PBE0-D3(BJ)//ωB97X-D3(BJ) gives the gas-phase ion-pair formation e⁻ + Ni(CO)3(SMe2) → Ni(CO)3⁻ + Me2S⁺ + e⁻ (remark: not checked against measurements) a thermochemical threshold at 0 K of 8.08 eV.
r2SCAN-D4//ωB97X-D3(BJ) gives the gas-phase dissociative electron attachment e⁻ + Mo(CO)2(NH3) → Mo(CO)(NH3)⁻ + CO (remark: not checked against measurements; a ground state's spin is unsure) a thermochemical threshold at 0 K of 1.54 eV.
PBE0-D3(BJ)//ωB97X-D3(BJ) predicts that the appearance of H⁺ from gaseous BH2(OH2) under electron impact (co-products: BH(OH2) + 2 e⁻) (remark: not checked against measurements; a structure keeps a stray imaginary mode; the neutral has a lower form) has a thermochemical threshold at 0 K of 17.54 eV.
r2SCAN-D4//ωB97X-D3(BJ) predicts that the gas-phase dissociative electron attachment e⁻ + RuF3Cl → RuF2Cl + F⁻ (remark: not checked against measurements; a ground state's spin is unsure) has a thermochemical threshold at 0 K of 0.36 eV.
r2SCAN-D4//ωB97X-D3(BJ) gives the gas-phase dissociative ionization e⁻ + GeH3(iBu) → GeH3 + iBu⁺ (rearranged) + 2 e⁻ (remark: not checked against measurements) a thermochemical threshold at 0 K of 9.40 eV.
B2GP-PLYP-D3(BJ)//ωB97X-D3(BJ) gives the gas-phase dissociative electron attachment e⁻ + Ru(PMe3) → Ru⁻ + PMe3 (remark: not checked against measurements; spin-contaminated; an atom's spin-orbit lowering may be too small) a thermochemical threshold at 0 K of 0.75 eV.
r2SCAN-D4//ωB97X-D3(BJ) gives the gas-phase dissociative ionization e⁻ + HfMe(NMe2) → Hf(NMe2) + CH3⁺ + 2 e⁻ (remark: not checked against measurements; the spin-orbit correction may lower a closed shell slightly too much) a thermochemical threshold at 0 K of 13.10 eV.
CCSD(T)//ωB97X-D3(BJ) gives electron-impact ion-pair formation from gas-phase MoO2Cl(OH) giving MoOCl(OH)⁺ and O⁻ (remark: not checked against measurements; some of this molecule's thresholds have a large triples correction) a thermochemical threshold at 0 K of 13.58 eV.